Calculated properties

With DFT-r2SCAN, we obtain for Gd4O5 [C2/m, monoclinic] (remark: the magnetic order is undecided) a net moment of 0.00 μB per atom. Calculations on Ta4AlK3Si2O17 [C2/m, monoclinic] with DFT-r2SCAN yield a net moment of 0.00 μB per atom.